First-principles data

CuPt-ordered In2PAs (R3m), +1% uniaxial strain along [0001], other dimensions held by PBEsol (remark: without LO-TO splitting) -> top optical phonon 295 cm-1
calcite-type VBO3 (R-3c) by PET-OMat-S (machine-learned potential) (remark: without LO-TO splitting) -> top optical phonon 1182 cm-1